Computed values

- amorphous Si0.9Lu0.1O1.95 on GaN: dielectric-dependent PBE0 (remark: a learned potential made the glass) computed insulator band gap 8.907 eV